Computed values

| crystal | space group | system | experiment | functional | remark | result |
|---|---|---|---|---|---|---|
| Ge6H12N3OP | R3m | - | - | MS1 | doubtful: it includes the strain energy of another functional's geometry | formation enthalpy -0.1 eV per atom |
| Ni8N | Fm-3m | spins alternating (111) planes | - | DFT-PBEsol | - | magnetic moment per atom 0.0 Bohr magnetons per atom |
| ScMn2In4 | I4/mmm | - | - | DFT-HSE06 | - | computed band gap 0.0 eV |
| CsCl-type PbTe | - | - | PbTe (Fm-3m): refractive index 5.73 (extrapolated to infinite wavelength) | OFR2 | - | 589 nm reflectivity 61.44 %; refractive index at 589 nm 5.008; imaginary refractive index (589 nm) 3.981; refractive index at 193 nm 0.837; imaginary refractive index (193 nm) 2.039 |
| PbGe3 | P-4m2 | (110)-plane biaxial strain: +1%, cell clamped out of plane | - | DFT-PBEsol | - | computed band gap 0.0 eV |
| CoIr3Ge2 | P-6m2 | - | - | DFT-PBEsol | - | formation enthalpy 0.0 eV per atom |
| Sr2PtNi3 | R-3m | - | - | DFT-PBEsol | - | second-order elastic constant C33 168.4 GPa; second-order elastic constant C44 41.84 GPa; Poisson's ratio ν_H in the Hill approximation 0.319; polycrystalline longitudinal sound velocity 4.190 km s⁻¹; speed of sound (shear waves, polycrystal) 2.161 km s⁻¹; Debye temperature (elastic) 280.4 K |
| Hg2CdO3 | Cmc2_1 | - | - | DFT-PBEsol | - | lowest zone-center optical phonon frequency (negative if imaginary) 31.30 cm⁻¹ |
| VWS3Se | R3m | lattice fixed to that of NbWS3Se | - | PBEsol+DMFT | - | highest long-lived on-site d-electron moment in the paramagnetic (PM) phase 0.565 Bohr magnetons; largest unscreened (instantaneous) d-shell local moment 1.858 Bohr magnetons; QP mass enhancement 1.545 |
| Y2Ir2Co | Immm | at a pressure of 15 GPa | - | MS1 | - | average DOS within approximately ±0.2 eV of the Fermi level 0.717 states/eV per atom; spin polarization near the Fermi level -11.79 %; highest spin moment of any atom 1.679 Bohr magnetons |
| Ta7Pt6 | R-3m | - | - | DFT-r2SCAN | - | average DOS within approximately ±0.4 eV of the Fermi level 0.659 states/eV per atom |
| KLaSSe | R3m | - | - | DFT-r2SCAN | - | cell volume per atom 31 Å³ per atom |
| Sr4ZnSi3 | Pmm2 | - | - | N12 | - | cell volume per atom 27 Å³ per atom |
| ordered CuAlSe0.5Te1.5 | C2 | - | - | DFT-PBEsol | - | cell volume per atom 25 Å³ per atom |
| HgBi2 | P-3m1 | - | - | DFT-PBEsol | - | average DOS within approximately ±0.2 eV of the Fermi level 0.360 states/eV per atom; ⟨v_F⟩ 7.516 10⁵ m/s |
| LuSeO3F | P-1 | (001) plane strained biaxially by -1% | - | DFT-r2SCAN | doubtful | conduction-band effective mass 1.88 m_e |